Calculated properties

## Bi3 S2 Se2 [C2/m]
PBEsol results
density of states N(E) averaged over approximately EF ± 0.2 eV: 0.392 states/eV per atom

## Ca3 Ga2 O6 [I4/mmm], +1% uniaxial deformation along [100]
HSE06 results
calculated band gap Eg: 3.26 eV

## Cd1 Fe6 Si1 [R-3m], ferromagnetic configuration
rVV10 results
density of states N(E) averaged over approximately EF ± 0.2 eV: 0.914 states/eV per atom
spin polarisation near the Fermi level: -36.19 %
maximum site-projected spin moment: 2.334 μ_B

## As1 I1 Sr2 [R-3m]
r2SCAN results
B0: 29 GPa

## Cd5 Se4 Te2 Zn1 [P3m1]
TPSSh results
calculated direct band gap: 0.763 eV

## Al2 Co1 Hf2 Ir2 Ni1 [P-4m2]
PBEsol results
net spin moment: 0.13 μB/atom

## Fe1 Sn2 [Fddd], ferromagnetic configuration
AM05 results
net spin moment: 0.51 μB/atom

## Al1 As1 B2 N2 [P3m1]
r2SCAN results
a-axis lattice constant: 3.057 Å
c-axis length: 7.461 Å
theoretical density: 4.168 g/cm³
average distance from each atom to its closest neighbor: 1.773 Å